Calculated properties

AlI adsorbed on Al-terminated θ-CuAl2(001) precovered with 15.7 Al per nm² (1.46 nm² cell) was studied in rev-vdW-DF2 (remark: the surface itself rearranges), where its net Bader charge of the adsorbate equals -0.14 e, its work function change upon adsorption, ΔΦ equals 0.32 eV and its largest harmonic frequency of the adsorbed species equals 304 1/cm.